Compound & System & Method & Remark & Lower limit of log10 r_uptake(Ru(0001)) − log10 r_uptake(HfO2) at 350 °C & Upper limit of log10 of the uptake rate on Ru(0001) over that on HfO2 at 350 °C \\
\hline
pair of bare Ru(0001) and, as its reference, amorphous HfO2 with 6.7 OH/nm² & initial uptake of HfCl4 after the inhibitor trimethylamine (100 Pa; a full layer wherever it stays), precursor pressure at the surface 10 Pa & transition-state theory on rev-vdW-DF2//r2SCAN+rVV10 (no better than guessing on published processes) & this method missed its lab check on sticking probabilities; first steps on ideal surfaces, not a film's selectivity; one patch of a glass that a learned potential made; the limits are for a further step that takes 1 s or no time; this approach missed its lab check on selectivity; uptake on HfO2 may be too high; uptake on Ru(0001) is rough & -5.2 & -3.9 \\